Calculated properties

Crystal & System & Functional & Shortest bond from adsorbate Ta to surface Cu [Å] \\
\hline
Ta(NtBu)(NEtMe)3 adsorbed on bare Cu(111) & non-dissociative adsorption, θ = 0.67 nm⁻² & rev-vdW-DF2 & 2.91 \\